We ran rev-vdW-DF2 on HCO adsorbed on the Mo(321) surface with 1.8 preadsorbed acetylacetonate ligands per nm² (1.67 nm² cell, acac: acetylacetonate) (remark: the layer has a lower arrangement that the search missed) and found that its smallest bond length between C of the adsorbate and Mo of the surface is 2.12 angstrom, its smallest bond length between O of the adsorbate and Mo of the surface is 2.06 angstrom, its r(C–H) within the adsorbate is 1.11 angstrom and its r(C–O) within the adsorbate is 1.44 angstrom. When the reaction Cd* + F* + HI(g) → CdI* + HF(g) at a top Cd atom (originally bonded to 7 F) on (111) surface of CdF2 (cell area 1.50 nm²) is calculated with rev-vdW-DF2//r²SCAN+rVV10 (remark: not checked against measurements), the ΔE_uptake of the ligand is -1.18 eV. We ran DD-PBE0 on HSE06 geometries on the complex formed by a nitrogen-for-oxygen substitution and sodium at an interstitial site in α-quartz silicon dioxide (+1 charge state, S = 1/2, symmetry close to C1) and found that its total spin population on the N atoms is 0.90 electrons, its total spin population on the Na atoms is 0.00 electrons, its total spin population on the O atoms is 0.09 electrons and its total spin population on the Si atoms is 0.01 electrons. We ran PW6B95-D3(BJ)//ωB97X-D3(BJ) on an intermediate in the gas-phase exchange of ligands between RhCl(CO)2 and SiF4 to give RhF(CO)2 and SiClF3 (spin singlet, original and newly formed bonds coexisting) (remark: not checked against measurements) and found that its H − H(separated reactants) at 298 K is -6.5 kJ mol⁻¹.